amorphous Ti65Zr27Si8 oxide; r2SCAN+rVV10 (remark: a learned potential made the glass); isochoric specific heat capacity from harmonic phonons at 100 K: 0.214 J/(g K); isochoric specific heat capacity from harmonic phonons at 150 K: 0.350 J/(g K); isochoric specific heat capacity from harmonic phonons at 200 K: 0.458 J/(g K); isochoric specific heat capacity from harmonic phonons at 250 K: 0.540 J/(g K); isochoric specific heat capacity from harmonic phonons at 300 K: 0.601 J/(g K); isochoric specific heat capacity from harmonic phonons at 400 K: 0.681 J/(g K)
a-Si0.28C0.57O0.1H0.05 (2.458 g/cc); r2SCAN+rVV10 (remark: a learned potential made the glass); isochoric specific heat capacity from harmonic phonons at 500 K: 1.09 J/(g K); isochoric specific heat capacity from harmonic phonons at 600 K: 1.18 J/(g K)